(11-20) In₃PAs₂ surface (space group P3m1), 4.2 Å slab / PBE+D3(BJ) (remark: doubtful: it includes the strain energy of another functional's geometry) / specific surface energy: 0.63 J/m²
moncheite (PtTe₂), (10-10) slab, 10.5 Å slab / PET-MAD-S 1.6 (machine-learned potential) / specific surface energy: 0.57 J/m²
3R graphite (C), two-dimensional structure, 3 layers thick / LDA / cleaving energy: 0.17 J/m²
(111) antifluorite Li₂S surface, 9.9 Å slab / TPSS / conduction band minimum below the vacuum level: 0.95 eV
Nb₆AlSn (space group Pm-3) / r2SCAN / mean atomic volume: 18.0 Å³/atom
BaCaCu4O4 (space group I-4m2) / r2SCAN (remark: doubtful) / me*: 0.45 mₑ
TaWMo₂P₄ (space group Amm2), S dopant on a P site (next to 3 Mo, 1 Ta and 2 W), x_S = 25% / PBEsol / N(E) within ~0.4 eV of EF: 0.458 states/eV per atom
AlIn3Sb4 (space group P-43m) / LDA / calculated bandgap: 0.00 eV